Computed values

Crystal & Theory & Remark & Result \\
\hline
elementary step CH₃CH(CH₃)CH₃* + * → CH₃C(CH₃)CH₃* + H* on Ru(101̄5) & rev-vdW-DF2 & this method missed its lab check & activation barrier relative to the adsorbed reactant 0.42 eV; E_a,app (from the gas-phase reactant) -0.31 eV \\
the reaction MoHCp2* → MoCp2* + H* on Mo(110) & r2SCAN+rVV10//rev-vdW-DF2 & the same calculation in rev-vdW-DF2 missed its lab check & activation barrier relative to the adsorbed reactant 0.11 eV \\
elementary step CH₃C(CH₃)NH₂* + * → CH₃C(CH₂)NH₂* + H* on Rh(111) & optB88-vdW//rev-vdW-DF2 & the same calculation in rev-vdW-DF2 missed its lab check & activation barrier relative to the adsorbed reactant 0.69 eV \\